formula	symmetry	system	functional	remark	result
Ir	Fm-3m	cleavage through a sheet of interstitial F in the (111) plane, 3.91 F per nm² or 1 per 4 primitive cells of the plane, neutral cell, cut between atomic planes 2.22 Å apart, with F in the crystal before cleaving	r²SCAN	r2SCAN probably overstates the clean faces' magnetism	partial charge on fluorine from Bader analysis -0.67 e; shortest fluorine-iridium distance 1.913 angstrom; elongation along the sheet normal 0.63 angstrom
cubic CaF2	Fm-3m, cubic	complex of a fluorine self-interstitial and a lanthanum-on-calcium substitution (F_i–La_Ca), charge 0, atom: F with 1 La at 2.42 Å, 8 F at 2.46 to 2.57 Å and 5 Ca at 2.67 to 2.80 Å, part of the defect	r²SCAN	-	QTAIM atomic charge of F in the ground state -0.82 e; Bader charge difference Δq of F (defective minus pristine crystal) 0.03 e
clean cubic TaN(100) in a distorted geometry	-	F atom (bonded to C; one of 3 alike) of intact adsorbed CF3COOH, areal coverage of 0.65 per square nanometer	r²SCAN on r²SCAN+rVV10 geometries	the thin slab distorts; the surface is metastable, as it has a lower form	atoms-in-molecules (AIM) charge on F in the ground state -0.68 e; F Bader charge (core-hole state, incl. hole charge) 0.04 e; Bader electrons gained by the adsorbate upon core-hole creation (overestimates the charge transfer) 0.33; difference between the highest and lowest initial-state F 1s shifts of like atoms 0.09 eV
hydroxyl-covered anatase TiO2(001) with a terminal OH density of 4.7 × 10¹⁴ cm⁻²	-	F atom (bonded to B; one of 3 alike) of intact adsorbed BF3, areal coverage of 0.78 per square nanometer	r²SCAN on r²SCAN+rVV10 geometries	the real surface's full reconstruction is left out	atoms-in-molecules (AIM) charge on F in the ground state -0.84 e; F Bader charge (core-hole state, incl. hole charge) 0.00 e; Bader electrons gained by the adsorbate upon core-hole creation (overestimates the charge transfer) 0.10; difference between the highest and lowest initial-state F 1s shifts of like atoms 0.35 eV
clean (10-10) surface of GaN	-	F atom (bonded to Ga of the surface) of the adsorbed product of the step WF6 → WF5* + F*, areal coverage of 1.01 per square nanometer	r²SCAN on r²SCAN+rVV10 geometries	the product may have lower forms	atoms-in-molecules (AIM) charge on F in the ground state -0.73 e; F Bader charge (core-hole state, incl. hole charge) 0.01 e; Bader electrons gained by the adsorbate upon core-hole creation (overestimates the charge transfer) 0.19
clean (111) surface of rhodium	-	F atom (in F5W; bonded to W; F-W 1.89 Å) of the adsorbed product of the step WF6 → WF5* + F*, areal coverage of 1.01 per square nanometer	r²SCAN on r²SCAN+rVV10 geometries	the product may have lower forms; a charge-transfer final state, so the main line may lie higher	F Bader charge (core-hole state, incl. hole charge) 0.02 e; Bader electrons gained by the adsorbate upon core-hole creation (overestimates the charge transfer) 0.83
bare W(110)	-	F atom (in CF; bonded to C) of reacted CF3 (split into CF (on W) and 2 × F (on W)), coverage 0.88 per nm²	r²SCAN on r²SCAN+rVV10 geometries	other products may be lower	atoms-in-molecules (AIM) charge on F in the ground state -0.66 e; F Bader charge (core-hole state, incl. hole charge) 0.00 e; Bader electrons gained by the adsorbate upon core-hole creation (overestimates the charge transfer) 0.79
orthorhombic Hf0.5Zr0.5O2 sandwiched between two TiN(111) electrodes with 5.6 extra O/nm²	-	added F atom (bonded to 2 Hf at 2.08 to 2.25 Å and 1 Zr at 2.22 Å; 3.8 Å into the orthorhombic Hf0.5Zr0.5O2 from the electrode's outer plane that the polarization points towards) at F on O's site (3.8 Å into the orthorhombic Hf0.5Zr0.5O2 from the electrode's outer plane that the polarization points towards) in a stack	r²SCAN	one small model of the interface; the oxide has a head-to-head domain wall	fluorine net charge from Bader partitioning of the ground-state density -0.81 e
wurtzite ZnO(10-10) fluorinated to 11.9 F/nm²	-	F atom (bonded to C; one of 6 alike) of intact adsorbed hexafluoroacetylacetone (enol), areal coverage of 0.75 per square nanometer	r²SCAN on r²SCAN+rVV10 geometries	the surface is metastable, as it has a lower form; at best metastable, as a reacted form is lower; a bond of the surface opens	atoms-in-molecules (AIM) charge on F in the ground state -0.65 e; F Bader charge (core-hole state, incl. hole charge) 0.08 e; Bader electrons gained by the adsorbate upon core-hole creation (overestimates the charge transfer) 0.08; difference between the highest and lowest initial-state F 1s shifts of like atoms 0.17 eV
fluorinated m-HfO2(001) with 7.6 bridging F/nm²	-	F atom (bonded to Cl; F-Cl 1.66 Å) of intact adsorbed ClF3, areal coverage of 0.95 per square nanometer	r²SCAN on r²SCAN+rVV10 geometries	one of several forms of this termination; the surface is metastable, as it has a lower form; at best metastable, as a reacted form is lower; less sure, as electrons probably drifted into a level that the hole pulls down	F Bader charge (core-hole state, incl. hole charge) 0.12 e; Bader electrons gained by the adsorbate upon core-hole creation (overestimates the charge transfer) 0.29